compound	space group	theory	remark	result
Ba₄PdO₆	R3̄c	r2SCAN with spin–orbit coupling	-	intrinsic carrier concentration ni at T = 900 K 2.5e+16 cm^-3
YAgSn₂Se₄	P2/m	HSE06 with spin–orbit coupling	-	intrinsic carrier concentration ni at T = 600 K 9.6e+15 cm^-3; intrinsic carrier concentration ni at T = 900 K 4.5e+17 cm^-3
Au₃SnP₇	P2₁/m	HSE06 with spin–orbit coupling	-	intrinsic carrier concentration ni at T = 300 K 1.8e+15 cm^-3; intrinsic carrier concentration ni at T = 600 K 4.8e+17 cm^-3; intrinsic carrier concentration ni at T = 900 K 4.2e+18 cm^-3
CuNb₃O₈	P2₁/c	HSE06 with spin–orbit coupling	The electrons are so heavy that they may hop rather than move in bands, which the calculation assumes	intrinsic carrier concentration ni at T = 900 K 3.7e+16 cm^-3
Ba2ZrS4	I4/mmm	HSE06 with spin–orbit coupling	-	intrinsic carrier concentration ni at T = 900 K 3.8e+16 cm^-3
BaCuSb	P63/mmc	r2SCAN with spin–orbit coupling	The undoped crystal's own electrons and holes change the coefficient by 10 μV/K or more up to 10²⁰ per cm³ at 300 K, up to 10²⁰ at 600 K and up to 10²⁰ at 900 K, and the second set's often at heavier doping and lower temperature too. Those values, of which some even have their sign reversed, hang on the overlap, and on giving electrons and holes the same relaxation time. r2SCAN can close a real gap. HSE06 gives these bands no gap	intrinsic carrier concentration ni at T = 300 K 6.6e+19 cm^-3; intrinsic carrier concentration ni at T = 600 K 9.3e+19 cm^-3; intrinsic carrier concentration ni at T = 900 K 1.4e+20 cm^-3
Ba₃Rh(CN)₃	P6₃/m	r2SCAN with spin–orbit coupling	The undoped crystal's own electrons and holes change the coefficient by 10 μV/K or more up to 10¹⁹ per cm³ at 600 K and up to 10²⁰ at 900 K, and the second set's often at heavier doping and lower temperature too. Those values, of which some even have their sign reversed, hang on the gap, and on giving electrons and holes the same relaxation time. r2SCAN usually makes a gap too narrow. HSE06 gives these bands a gap of 0.97 eV	intrinsic carrier concentration ni at T = 300 K 1.4e+15 cm^-3; intrinsic carrier concentration ni at T = 600 K 8.3e+17 cm^-3; intrinsic carrier concentration ni at T = 900 K 8.5e+18 cm^-3
Cd₄ZnO₅	R3m	r2SCAN with spin–orbit coupling	The undoped crystal's own electrons and holes change the coefficient by 10 μV/K or more up to 10¹⁹ per cm³ at 300 K, up to 10²⁰ at 600 K and up to 10²⁰ at 900 K, and the second set's often at heavier doping and lower temperature too. Those values, of which some even have their sign reversed, hang on the gap, and on giving electrons and holes the same relaxation time. r2SCAN usually makes a gap too narrow. HSE06 gives these bands a gap of 1.08 eV	intrinsic carrier concentration ni at T = 300 K 5.4e+17 cm^-3; intrinsic carrier concentration ni at T = 600 K 5.3e+18 cm^-3; intrinsic carrier concentration ni at T = 900 K 1.7e+19 cm^-3
IrSb₂	P2₁/c	r2SCAN with spin–orbit coupling	The undoped crystal's own electrons and holes change the coefficient by 10 μV/K or more up to 10¹⁸ per cm³ at 600 K and up to 10¹⁹ at 900 K, and the second set's often at heavier doping and lower temperature too. Those values hang on the gap, and on giving electrons and holes the same relaxation time. HSE06 gives these bands a gap of 0.81 eV	intrinsic carrier concentration ni at T = 300 K 5.5e+14 cm^-3; intrinsic carrier concentration ni at T = 600 K 5.8e+17 cm^-3; intrinsic carrier concentration ni at T = 900 K 8.1e+18 cm^-3
HgZn₃S₄	Pmn2₁	r2SCAN with spin–orbit coupling	-	intrinsic carrier concentration ni at T = 900 K 6.7e+14 cm^-3
BaSrAs₆	Cm	HSE06 with spin–orbit coupling	-	intrinsic carrier concentration ni at T = 300 K 3.6e+18 cm^-3; intrinsic carrier concentration ni at T = 600 K 2e+19 cm^-3; intrinsic carrier concentration ni at T = 900 K 4.5e+19 cm^-3
diindium pentatelluride(I)	-	r2SCAN with spin–orbit coupling	The undoped crystal's own electrons and holes change the coefficient by 10 μV/K or more up to 10¹⁸ per cm³ at 900 K, and the second set's often at heavier doping and lower temperature too. Those values hang on the gap, and on giving electrons and holes the same relaxation time. r2SCAN usually makes a gap too narrow. HSE06 gives these bands a gap of 1.22 eV	intrinsic carrier concentration ni at T = 600 K 8e+15 cm^-3; intrinsic carrier concentration ni at T = 900 K 4e+17 cm^-3
Sr₂CaAs₂	Ibam	HSE06 with spin–orbit coupling	-	intrinsic carrier concentration ni at T = 900 K 1.8e+15 cm^-3
β-iron tetraphosphide	-	r2SCAN with spin–orbit coupling	The undoped crystal's own electrons and holes change the coefficient by 10 μV/K or more up to 10¹⁸ per cm³ at 900 K, and the second set's often at heavier doping and lower temperature too. Those values hang on the gap, and on giving electrons and holes the same relaxation time. r2SCAN usually makes a gap too narrow	intrinsic carrier concentration ni at T = 600 K 6.8e+15 cm^-3; intrinsic carrier concentration ni at T = 900 K 5.3e+17 cm^-3
MgGaRhO₄	Imma	r2SCAN with spin–orbit coupling	The undoped crystal's own electrons and holes change the coefficient by 10 μV/K or more up to 10¹⁸ per cm³ at 900 K, and the second set's often at heavier doping and lower temperature too. Those values hang on the gap, and on giving electrons and holes the same relaxation time. r2SCAN usually makes a gap too narrow. HSE06 gives these bands a gap of 2.60 eV	intrinsic carrier concentration ni at T = 600 K 2.5e+15 cm^-3; intrinsic carrier concentration ni at T = 900 K 1.7e+17 cm^-3
Ba3GeO	Pnma	r2SCAN with spin–orbit coupling	The undoped crystal's own electrons and holes change the coefficient by 10 μV/K or more up to 10¹⁹ per cm³ at 600 K and up to 10²⁰ at 900 K, and the second set's often at heavier doping and lower temperature too. Those values hang on the gap, and on giving electrons and holes the same relaxation time. r2SCAN usually makes a gap too narrow. HSE06 gives these bands a gap of 0.57 eV	intrinsic carrier concentration ni at T = 300 K 4e+15 cm^-3; intrinsic carrier concentration ni at T = 600 K 1e+18 cm^-3; intrinsic carrier concentration ni at T = 900 K 9.5e+18 cm^-3